{"formula": "silicon", "sg": "Fd-3m", "case": "Ti_Si at the ISF on the (111) plane, 0 charge state, referenced to the corresponding site in the bulk", "xc": "r2SCAN (VASP)", "remark": "not checked against measurements", "site energy at 0.4 Å from the fault center (hexagonal stacking) [eV]": -0.095, "site energy at 2.8 Å from the fault center (hexagonal stacking) [eV]": -0.046, "E_site at d = 3.6 Å from the fault center (cubic layer) [eV]": -0.048, "E_site at d = 5.9 Å from the fault center (cubic layer) [eV]": 0.018, "E_site at d = 9.8 Å from the fault center (cubic layer) [eV]": -0.001}
{"formula": "Al", "sg": "Fm-3m", "case": "Ni on Al's site at the coherent twin boundary on (111), relative to its site in the bulk", "xc": "PBEsol on rescaled r2SCAN geometries (VASP)", "remark": "not checked against measurements", "site energy at 0.0 Å from the fault center (hexagonal stacking) [eV]": 0.032, "E_site at d = 2.3 Å from the fault center (cubic layer) [eV]": 0.077, "E_site at d = 4.6 Å from the fault center (cubic layer) [eV]": -0.021}